r2SCAN+rVV10 run on NiBiSe (space group F4̄3m) finished: density = 9.15 g/cc, E_hull (compound itself excluded from the hull) = 295 meV atom⁻¹, cohesive energy = 3.37 eV per atom, Fermi-level density of states = 0.32 per eV per atom
r2SCAN+rVV10 run on BeMgSe₂ (space group I4̄2d) finished: density = 3.75 g/cc, E_hull (compound itself excluded from the hull) = 50 meV atom⁻¹, cohesive energy = 3.93 eV per atom